We ran HSE06 on Mg4SnTe2 [P3m1] and found that its computed band gap is 1.1 eV. When Ga2H7Na [C2] is calculated with r2SCAN, the energy of formation is 0.0 eV/atom. We ran r²SCAN+U on Lu2CoGaO6 [P31m] (remark: the magnetic order is undecided) and found that its largest atomic moment is 1.89 μB, its magnetisation is 0.20 T, its size of the spin polarisation at Fermi level is 100 % and its lead of parallel spins over the best other order is 0.0 meV per magnetic atom. When BiMnO3 [R3c] is calculated with r2SCAN, the density is 8.44 g/cm³, the cohesive energy is 4.48 eV/atom and the states at Fermi level is 0.13 per eV per atom. Experiment gives BiMnO3 (perovskite) a density of 8.43 g/cm³ (from unit-cell volume). We ran r2SCAN on Fe2Si2U [I4/mmm] and found that its density is 8.63 g/cm³, its energy above competing phases is -52 meV/atom, its cohesive energy is 5.25 eV/atom and its states at Fermi level is 0.48 per eV per atom. When AlO4Ta [I41md] is calculated with PBE, the energy of formation is -2.9 eV/atom. When Cl2I4Rb2Th [I4/mmm] is calculated with r²SCAN+rVV10, the volume is 41 Å³/atom. We ran a test of r²SCAN's magnetic order (no splitting calculated) on Cs3MnO3 [P-1] and found that its mean altermagnetic splitting in HSE06 is 0.000 eV.